Calculated properties

titanium iron cobalt nitride (Ti3FeCo2N) (Fd-3m, no. 227)
functional: r²SCAN
net magnetization: 0.61 μ_B/atom

potassium beryllium phosphide (KBe4P3) (P-43m, no. 215), (210) surface
functional: r²SCAN
surface energy per unit area: 0.54 J m⁻²

NiO6SiY2 (I-42d, no. 122)
functional: r²SCAN+U
remark: the magnetic order is undecided
net magnetization: 0.00 μ_B/atom

bismuth nickel sulfide (Bi2Ni2S5) (C2/m, no. 12)
functional: r²SCAN+rVV10
E_f: -0.41 eV atom⁻¹